First-principles data

Formula, Space group, System, Functional, Remark, Result
reactant complex of the gas-phase insertion Mo((CH3)3CN)2Cl2 + SiF2 → Mo((CH3)3CN)2(SiClF2)Cl, -, spin singlet, ωB97X-D3(BJ), -, "S_rel (298 K, 1 bar, separated reactants as zero) -172.8 J/(mol K); length of the additional Mo-F bond between the two reactants 2.34 Å; Mayer bond order (MBO) of the additional Mo–F bond linking the reactants 0.21; Hirshfeld fragment charge (first reactant) 0.14 e"
hafnium diboride, P6/mmm, "vacancy-mediated Mg diffusion, substitutional on the Hf site, paired with V_Hf", r²SCAN, this method missed its lab check; may not be converged with the cell's size, extrinsic diffusion activation energy (fixed vacancy concentration) 6.17 eV